First-principles data

WC predicts that BiNaSrZn (#216) has a formation energy from the elements of -0.41 eV atom⁻¹. PBEsol predicts that Ca4LaLuGe2N2 (P4/mmm) (1 + 1 superlattice) has a formation energy from the elements of -0.99 eV atom⁻¹.